TiNbIn (C2/m) by DFT-r2SCAN → resistivity × MFP, worst axis 29.4 ×10⁻¹⁶ Ω m²
Ag3Ga2Sn (Cmcm) by DFT-r2SCAN → mean atoms-in-molecules (AIM) charge on Ag -0.24 e, mean atoms-in-molecules (AIM) charge on Ga 0.21 e, mean atoms-in-molecules (AIM) charge on Sn 0.30 e
Pt2CuZn5 (I4/mmm) by DFT-r2SCAN → electronic density of states N(E_F) with SO coupling 0.32 per eV per atom, E_coh with spin-orbit coupling 2.99 eV/atom
W2AlSi3 (P4mm) by DFT-r2SCAN → L* 70, CIE a* -1, b* value -3, chroma (C*_ab) 3
Sr2MgPt2 (Immm) by DFT-r2SCAN → DOS(E_F) 0.44 per eV per atom
Sr2CaSbO6 (P21/c) by DFT-HSE06 → theoretical E_g^dir 0.49 eV
Ti2NbIn (Cmcm) by DFT-r2SCAN → formation energy per atom -0.20 eV/atom
Rb2PtO2 (I4/mmm) by DFT-r2SCAN → Néel temperature T_N 2.4 K, magnetic ordering temperature in the mean-field approximation 9.2 K, Weiss temperature θ_W -22 K, magnon band width 2.8 meV, fastest spin-wave speed 1.2 km s⁻¹
CsHgVCl6 (C2) by r2SCAN+U+rVV10 → electron density-of-states effective mass 9.6 m₀, effective density of states in the conduction band at 300 K 7.4e+20 per cm³, energy of the next same-spin conduction band above the lowest conduction band 1.10 eV, m_h 22 m₀, effective hole mass for density of states calculations 9.9 m₀, effective density of states at the valence band edge at 300 K 7.8e+20 per cm³
AgTeSe2 (I4/mmm) by DFT-r2SCAN → mean Bader basin volume V_Bader of Ag 19.5 Å^3, mean Bader basin volume V_Bader of Te 26.8 Å^3, mean Bader basin volume V_Bader of Se 24.0 Å^3
CaRhGa3 (I4mm) by DFT-r2SCAN → K_0 79 GPa
C26H34Cl4NOPPd (P1) by r2SCAN+rVV10 → N 2p electron count per atom (filled states) 3.7, N 2p-band center vs. VBM (occupied states) -4.70 eV, H 1s electron count per atom (filled states) 0.7, H 1s-band center vs. VBM (occupied states) -5.00 eV, Pd 4d electron count per atom (filled states) 8.8, Pd 4d-band center vs. VBM (occupied states) -1.88 eV
Hf2CoPdCu2Al2 (P-4m2) by DFT-r2SCAN → Hf 5d electron count per atom (filled states) 3.3, occupied Hf 5d band centre relative to E_F -2.77 eV, Co 3d electron count per atom (filled states) 7.8, occupied Co 3d band centre relative to E_F -2.37 eV, Pd 4d electron count per atom (filled states) 9.2, occupied Pd 4d band centre relative to E_F -4.04 eV
MnRhCuAu (I-4m2) by DFT-r2SCAN → largest local spin moment inside an integration sphere 4.01 μB
Rb3UF7 (Cm) by r2SCAN+U → site-resolved magnetic moment (U) 1.68 μB
HfZr2Ni4As4 (Pm) by DFT-r2SCAN → Hf 5d PDOS at E_F (states/eV/Hf atom) 0.24, Zr 4d PDOS at E_F (states/eV/Zr atom) 0.29, Ni 3d PDOS at E_F (states/eV/Ni atom) 0.20, As 4s PDOS at E_F (states/eV/As atom) 0.006, As 4p PDOS at E_F (states/eV/As atom) 0.076